DFT results

We ran DFT-r2SCAN on the strontium copper gallium sulfide SrCu2GaS4 (I-42m) and found that its bulk modulus is 67 GPa.
When LaZr2Cu (P4mm) is calculated with DFT-r2SCAN, the bulk modulus is 70 GPa.
When BaCu2P2S6 (P-1) is calculated with DFT-r2SCAN, the bulk modulus is 38 GPa.
When the Ca-Mg-Rh compound CaMgRh4 (F-43m) is calculated with DFT-r2SCAN, the bulk modulus is 150 GPa.